{"compound": "ScGa3Al2N6", "space_group": "P-4m2", "method": "HLE16", "remark": "doubtful", "reciprocal of the direction-averaged inverse hole effective mass [m0]": 0.920}
{"compound": "InAg₂Sb", "space_group": "R3̄m", "method": "HSE06", "remark": "doubtful: it relaxed to a cell whose proportions differ from the given one's by over 8%", "lowest optical phonon frequency at Γ (imaginary shown as negative) [cm-1]": 49.69}
{"compound": "L12 PtPd₃", "space_group": "Pm3̄m", "method": "HSE06", "lowest optical phonon frequency at Γ (imaginary shown as negative) [cm-1]": 135.2}
{"compound": "ZrCoNiSi₂", "space_group": "I4̄m2", "system": "uniaxial strain ε = -2% along [001]", "method": "r2SCAN", "V/N [Å^3/atom]": 13.5}